Simulation summary

compound, symmetry, system, theory, result
Zr₅Cu₃, No. 123, -, r2SCAN, lattice constant a 3.211 Å; lattice constant c 14.57 Å
VRh3Ga2, P4/mmm, -, r2SCAN, lattice constant a 2.855 Å; lattice constant c 9.933 Å; density 10.23 g/cm³; mean distance to the nearest neighbour 2.597 Å; shortest distance between two atoms 2.582 Å
Ga5Al2Sb7, I-4m2, "Sn substituting for Sb (site 4 of 4), 14.3% Sn", r2SCAN, lattice constant a 4.323 Å; lattice constant c 43.55 Å; change in volume per atom 0.099 %
K2PdF6, P-3m1, "Cu substituting for Pd, 1 in 6", r2SCAN, lattice constant a 5.687 Å; lattice constant c 4.619 Å; mean distance from the doped site to its 6 nearest neighbours 1.836 Å; change in volume per atom -0.717 %
YFe₂O₄, No. 12, -, r2SCAN, lattice constant a 5.974 Å; lattice constant b 3.504 Å; lattice constant c 8.534 Å
RhAl₅, No. 140, "silver at the rhodium position (AgRh), 12.5% Ag", r2SCAN, lattice constant a 6.401 Å; lattice constant c 9.718 Å; mean distance from the doped site to its 10 nearest neighbours 2.675 Å; change in volume per atom 0.954 %
Hf₂Ti₂VN₅, No. 166, "phosphorus at the nitrogen position (P_N) (next to 6 Hf), 6.67% P", PBEsol, lattice constant a 3.087 Å; lattice constant c 37.66 Å; mean distance from the doped site to its 6 nearest neighbours 2.403 Å; change in volume per atom 3.807 %
beta-KP₂BiSe₆, -, "germanium at the bismuth position (GeBi), 1 in 4", HSE06, lattice constant a 7.033 Å; lattice constant b 8.123 Å; lattice constant c 10.38 Å; change in volume per atom 1.628 %
Pt₅NiGe₄, No. 38, -, r2SCAN, lattice constant a 7.436 Å; lattice constant b 3.482 Å; lattice constant c 12.12 Å; density 14.02 g/cm³; mean distance to the nearest neighbour 2.507 Å; shortest distance between two atoms 2.473 Å
Cd₂Zn₄S₃Se₃, No. 6, "antimony at the selenium position (SbSe) (site 2 of 3), 1 in 6", r2SCAN, lattice constant a 7.056 Å; lattice constant b 3.939 Å; lattice constant c 10.08 Å; mean distance from the doped site to its 4 nearest neighbours 2.643 Å; change in volume per atom 1.644 %
1T-titanium(IV) sulfide, -, "zirconium at the titanium position (ZrTi), 1 in 9", r2SCAN+rVV10, lattice constant a 3.443 Å; lattice constant c 5.759 Å; mean distance from the doped site to its 6 nearest neighbours 2.529 Å; change in volume per atom 2.227 %
silicon dioxide, No. 122, "lithium at the silicon position (LiSi), 6.25% Li", r2SCAN, lattice constant a 4.950 Å; lattice constant c 7.497 Å; mean distance from the doped site to its 4 nearest neighbours 1.830 Å; change in volume per atom 2.644 %
TiMnCoSn, No. 216, -, r2SCAN, lattice constant a 6.023 Å
Ti₃W₅, No. 12, -, r2SCAN, lattice constant a 10.05 Å; lattice constant b 3.167 Å; lattice constant c 8.997 Å
PdNiGe, No. 129, "silver at the germanium position (AgGe), 1 in 8", r2SCAN, lattice constant a 3.597 Å; lattice constant c 6.340 Å; mean distance from the doped site to its 9 nearest neighbours 2.643 Å; change in volume per atom 1.326 %
PdAu2Sn2Sb2, C2/m, -, r2SCAN, lattice constant a 12.83 Å; lattice constant b 4.297 Å; lattice constant c 7.021 Å; density 9.998 g/cm³; mean distance to the nearest neighbour 2.736 Å; β of the conventional cell 122.6 °
Ca₄MgAg, No. 123, "cadmium at the silver position (CdAg), 1 in 4", r2SCAN, lattice constant a 3.813 Å; lattice constant c 13.71 Å; mean distance from the doped site to its 8 nearest neighbours 3.270 Å; change in volume per atom 0.764 %
RbKSc₂S₄, No. 187, "calcium at the scandium position (CaSc), 1 in 8", r2SCAN, lattice constant a 3.857 Å; lattice constant c 14.94 Å; mean distance from the doped site to its 6 nearest neighbours 2.766 Å; change in volume per atom 1.708 %
Hf₂RhAu₃, No. 99, "manganese at the hafnium position (MnHf) (next to 6 Au and 4 Rh), 1 in 8", r2SCAN, lattice constant a 3.485 Å; lattice constant c 8.699 Å; mean distance from the doped site to its 10 nearest neighbours 2.859 Å; change in volume per atom -0.862 %
ScIr2Ga4, R-3m, "Zn substituting for Ga (10-fold site), 1 in 16", r2SCAN, lattice constant a 4.315 Å; lattice constant c 20.86 Å; mean distance from the doped site to its 10 nearest neighbours 2.768 Å; change in volume per atom -0.082 %
MgYSc₂Cu₄, No. 166, "silver at the copper position (AgCu) (11-fold site), 1 in 16", r2SCAN, lattice constant a 4.567 Å; lattice constant c 23.66 Å; mean distance from the doped site to its 11 nearest neighbours 3.053 Å; change in volume per atom 1.106 %
VGa₄, No. 229, -, r2SCAN, lattice constant a 5.757 Å; density 5.740 g/cm³; mean distance to the nearest neighbour 2.493 Å; mean distance from Ga to its 2 nearest neighbours 2.493 Å
La₆In₂Al, No. 157, -, PBEsol, lattice constant a 8.443 Å; lattice constant c 4.587 Å
Hf₅Al₁₁, No. 99, "zinc at the aluminum position (ZnAl) (site 2 of 7), 1 in 22", r2SCAN, lattice constant a 4.045 Å; lattice constant c 16.89 Å; mean distance from the doped site to its 12 nearest neighbours 2.872 Å; change in volume per atom -0.252 %